optB86b-vdW predicts that NbW (Cmmm) has a density of states within about 0.2 eV of the Fermi energy of 0.623 states/eV per atom and a Fermi-surface average of v_F of 7.526 10⁵ m/s.